First-principles data

## Ru(0001)-(2×2) with 0.25 ML of O in hcp sites, N atom (bonded to N) of intact adsorbed N2, surface coverage 0.99 nm⁻²
r2SCAN+rVV10 results
bond length N-N: 1.11 Å
height above the adsorbate-free surface's top heavy atom: 1.9 Å

## tetragonal polymorph of ZrO₂ (P42/nmc) with 3.12% of its cation sites taken by Sc and 3.12% by Nb, unstressed, disorder represented by a single Zr₃₀ScNbO₆₄ quasirandom cell
GGA-PBEsol results
remark: not checked against measurements
mean optical permittivity: 5.61

## a-In-Ga-O (cation ratio In:Ga = 1:5), In atom (bonded to 5 O; 3.51 Å from the defect) at an O vacancy holding one H (charge -1; as H on metal; the missing O was bonded to 1 In and 3 Ga; nearest metals Ga at 1.5 Å, Ga at 2.1 Å, Ga at 2.1 Å, In at 2.3 Å and In at 3.5 Å)
r²SCAN results
remark: not checked against measurements; a learned potential made the glass; metals trap two of the electrons, and in HSE06 such forms are almost never as stable as charge +1; without the cell's charged background, about 0.2 eV higher per unit of positive charge; with the core hole its sign may differ
initial-state In 1s binding-energy shift (relative to its element's mean in the defect-free film): 0.37 eV
initial-state In 1s binding-energy shift (relative to the same atom without the defect): -0.05 eV

## Mn_5 on the (101) face of α-cristobalite SiO₂, single silanol number 4.9 OH/nm², no chemical reaction with the support
r2SCAN+rVV10 results
remark: this method missed its lab check; rests on an intact structure that is metastable against reacting with the surface; the program warned about an electronic state; its magnetic state differs between methods; the flat form isn't level
energy of the heaped or upright form less the flat-lying form: -1.23 eV

## pristine CoSi₂(111) terminated by a complete Si–Co–Si triple layer, O atom (in OS; bonded to S, and to Si of the surface) of reacted SOCl2 (split into OS (on Co and Si) and 2 × Cl (on Co and Si)), surface coverage 0.91 nm⁻²
RPBE ΔSCF on r2SCAN+rVV10 geometries results
remark: its lab check passed, but had no case like this; other products may be lower
core-level O 1s binding energy (from the Fermi level, calibrated to one measured line): 530.82 eV

## low-density non-crystalline InGaZnO₄ (mass density 4.75 g/cm³), In atom (bonded to 4 O; 3.67 Å from the defect) at an O vacancy (charge +2; the missing O was bonded to 1 In and 2 Ga; nearest metals Ga at 1.9 Å, Ga at 2.0 Å, In at 2.4 Å, Ga at 3.3 Å and Ga at 3.5 Å)
HSE06 on r2SCAN geometries results
remark: such values missed their lab check, which had only other elements; a learned potential made the glass; the sign means little, as η is near 1
quadrupole coupling C_Q of ¹¹⁵In: 377 MHz

## BH2 adsorbed on Mo(110) precovered with 1.7 (CH3)3CN per nm², 1.75 nm² cell
rev-vdW-DF2 results
net Bader charge on the adsorbate: -0.73 e
work function change on adsorption: -0.02 eV
highest harmonic wavenumber of the adsorbate: 2255 cm-1

## a-Si₃N₄ slab terminated by NH₂ (4.3 nm⁻²) and NH (4.3 nm⁻²), reaction [C6H4N3]* + HfCp(NMe2)3 → NMe2* + [C6H4N3]Hf(C5H5)(NMe2)2 (HfCp(NMe2)3 = (cyclopentadienyl)tris(dimethylamido)hafnium) at a full inhibitor layer of benzotriazole (bound by benzotriazole + NH2* → C6H4N3* + NH3; 3.4 per nm²), less one molecule per cell,, A = 1.16 nm², P = 10 Pa
transition-state theory on r2SCAN+rVV10 results
remark: not checked against measurements; its edge-sharing tetrahedra may be unusually reactive; one patch of a glass that a learned potential made; the slab has a lower form; with estimated vibrations
log10 of the net rate per site in s⁻¹, ignoring competing reactions (150 °C): -24.9
log10 of the net rate per site in s⁻¹, ignoring competing reactions (250 °C): -21.4
log10 of the net rate per site in s⁻¹, ignoring competing reactions (350 °C): -19.0

## antiparallel bilayer of ZrSe2 on GaSe midway between AbbA BaC and AbbA CbA stacking, stacking listed bottom to top, anions in uppercase, layers strained to a common in-plane lattice constant
rev-vdW-DF2 results
remark: not checked against measurements
electrostatic potential step (vacuum above minus below): -90.5 mV

## Si in Fd-3m, interstitial Mg at the 90° Shockley partial, Burgers vector 1/6⟨112⟩, line along ⟨110⟩, glide plane (111), core structure: glide set, with the double-period reconstruction, one defect per 15.4 Å of line
HSE06 on r2SCAN geometries results
remark: the same calculation in r2SCAN missed its lab check
binding energy to the dislocation (positive if they attract, Fermi level at mid-gap, charge +1 at the core and +2 in the bulk): 0.77 eV
binding energy to the dislocation (positive if they attract, charge +2): 0.71 eV
binding energy to the dislocation (positive if they attract, charge +1): 1.11 eV

## gas-phase reaction Te(vinyl)2 → Te(vinyl) + vinyl
r2SCAN-D4//PBE0-D3(BJ) results
remark: not checked against measurements
bond dissociation enthalpy at 298 K: 239.0 kJ/mol

## Co(CO)₃(NO) adsorbate on non-crystalline HfO₂ with an areal density of 6.7 OH groups per nm², non-dissociative adsorption, θ = 0.84 nm⁻²
r2SCAN+rVV10 results
remark: not checked against measurements; one small patch, and a learned potential made the glass
adsorption energy (negative if bound): -0.69 eV

## isolated system of one neutral chlorine atom and one neutral zinc atom, lowest electronic state found, unrestricted calculation
scalar-relativistic r2SCAN results
expectation value of S² (0.2 Å apart): 3.76
expectation value of S² (0.25 Å apart): 3.76
expectation value of S² (0.3 Å apart): 0.76
expectation value of S² (0.35 Å apart): 0.76
expectation value of S² (0.4 Å apart): 3.75
expectation value of S² (0.45 Å apart): 3.75

## V_O near the SiO₂/Si₀.₅Ge₀.₅(001) interface, Si₀.₅Ge₀.₅ strained to Si, interface 2, depth 4.5 Å into a-SiO₂, 2 silicon neighbors
HSE results
remark: one site in one model
net spin moment (charge state +1): 1 μB
shortest distance across the vacancy, Si-Si (charge state +1): 4.46 Å
largest Hirshfeld spin of one atom, on Si (charge state +1): 0.69 μB

## reaction Rh(cod)(Cp)* → Rh(Cp)* + cod* on Rh(111) precovered with 3.8 NH per nm², 1.57 nm² cell, cod: 1,5-cyclooctadiene
r2SCAN+rVV10//rev-vdW-DF2 results
remark: the same calculation in rev-vdW-DF2 missed its lab check on clean surfaces' barriers; the energy of spin polarization is rev-vdW-DF2's; DFT didn't follow the whole path; the slab's lower magnetic state isn't used; it binds differently on the clean surface; the clean surface's value is doubtful
energy of the transition state less that on the clean surface, both relative to the gas: 0.75 eV

## NiAl(110) with 4.3 F per nm² on its terrace, etch step *NiF + *F → NiF2(g) (the Ni is an adatom, and takes F from the terrace), cell area 0.92 nm²
rev-vdW-DF2//r2SCAN+rVV10 results
remark: not checked against measurements; a higher saddle may lie on the way
activation barrier: -0.04 eV
reverse barrier (from the adsorbed products): -0.14 eV